r²SCAN ΔSCF on r²SCAN+rVV10 geometries predicts that a surface W atom (bonded to O and 10 W, and to O and Mo of the adsorbate; 1.2 Å below the adsorbate-free surface's top heavy atom) beside reacted MoO2Cl2 (split into ClMoO2 (on W) and Cl (on W)) on p(2×1)-O/W(110) (0.5 ML, threefold hollow) (adsorbate coverage of 0.88 per nm²) (remark: its lab check passed, but had no case like this; other products may be lower) has a core-level W 4f7/2 binding energy (from the Fermi level, calibrated to one measured line) of 31.49 eV, a core-level W 4f7/2 binding-energy shift (relative to the substrate's own line) of 0.10 eV, an initial-state part of the W 4f7/2 shift (relative to the substrate's own line) of 0.09 eV and a final-state (screening) part of the W 4f7/2 shift (relative to the substrate's own line) of 0.01 eV.